Calculated properties

compound & symmetry & case & experiment & method & remark & result \\
\hline
Si$_3$CGe$_2$ & I-4m2 & uniaxially strained by -3.6% along [110], zero transverse strain & - & DFT (PBEsol) & - & density of states within about 0.2 eV of the Fermi energy 0.119 states/eV per atom; E(ε) − E(0) 11.64 meV/atom; longitudinal stress in uniaxial tension (+) or compression (−) -6.054 GPa \\
LuPd4In & F-43m & - & - & HSE06 hybrid DFT & - & density of states within about 0.2 eV of the Fermi energy 0.389 states/eV per atom; arithmetic mean of the Voigt and Reuss shear moduli 38.36 GPa; E$_{VRH}$ 104.9 GPa; elastic tensor component C$_{11}$ 170.7 GPa; elastic tensor component C$_{12}$ 112.3 GPa; elastic tensor component C$_{44}$ 46.02 GPa \\
Al2Se5 & C2/m & -3% uniaxial strain along [010], other dimensions held & - & rVV10 & - & lowest zone-center optical phonon frequency (negative if imaginary) 43.69 cm-1 \\
Pd$_2$Cu$_2$InSn intermetallic & I4mm & under biaxial strain of +0.8% in the (110) plane & - & DFT (PBEsol) & without LO-TO splitting & highest phonon wavenumber at q = 0 (without LO–TO splitting) 209 cm-1 \\
hafnium zinc nitride (Hf$_2$ZnN) & P6$_3$/mmc & at a pressure of 4.5 GPa & - & HSE06 hybrid DFT & without LO-TO splitting & highest phonon wavenumber at q = 0 (without LO–TO splitting) 576 cm-1 \\
V$_5$Co intermetallic & Cmmm & - & - & SevenNet-l3i5 (machine-learned potential) & - & lowest zone-center optical phonon frequency (negative if imaginary) 101.1 cm-1 \\
CaFe$_2$SiP & I4mm & - & - & r2SCAN meta-GGA & - & atomic volume 15 Å³ per atom \\
1T-SnS$_2$ & - & -0.8% uniaxial deformation along [11-20] & unstrained SnS2 (CdI2 type, P-3m1): smallest direct gap 2.88 eV (single crystal, forbidden direct transitions, optical absorption) & HSE06+D3(BJ) & - & calculated smallest direct gap 2.783 eV \\